Calculated properties

When diffusion of the O interstitial or interstitialcy along the Σ5 (310)[001] symmetric tilt grain boundary in rock-salt TiN is calculated with DFT-PBEsol (remark: not checked against measurements), the defect segregation energy, E_seg, from the TiN bulk to the boundary (negative for attraction) is -4.61 eV.